DFT results

With DFT-r2SCAN, we obtain for HgMgTe2 (P-4m2, tetragonal) a bulk modulus B_0 of 39 GPa.